[r2SCAN-D4//ωB97X-D3(BJ)] the gas-phase ligand exchange HfI4 + SiH(CH3)3 → HfHI3 + SiI(CH3)3 (remark: not checked against measurements): 298 K reaction enthalpy = 93.0 kJ mol⁻¹
[PBE0-D3(BJ)//ωB97X-D3(BJ)] gas-phase oxidative addition NbHCp2 + H2O → NbH2Cp2(OH) (remark: the same calculation in ωB97M-V missed its lab check on transition metals' reaction enthalpies): 298 K reaction enthalpy = -73.9 kJ mol⁻¹